Simulation summary

Compound	Space group	Theory	Bulk modulus B_0 [GPa]	experiment
Ta2NbN3	R32	SevenNet-l3i5 (machine-learned potential)	335	-
B2 RuAl	No. 221	CHGNet 0.3.0 (machine-learned potential)	202	bulk modulus = 208 GPa
Co	Fm-3m	vdW-DF	180	bulk modulus = 187 GPa (fcc)
rhombohedral YSc2In2N5	No. 166	MACE-MPA-0 (machine-learned potential)	158	-
Mg6SnAs	Amm2	PET-OMat-S (machine-learned potential)	37	-
orthorhombic PdNi3	No. 65	EAM (force field)	156	-
LiCuMn2O4	P-1	PET-OMat-S (machine-learned potential)	101	-
cubic LiZn	No. 221	GGA-PBEsol	40	-